Computed values

DFT-HSE06 gives BaMoSbO$_6$ (P312, #149) a computed band gap of 0.00 eV.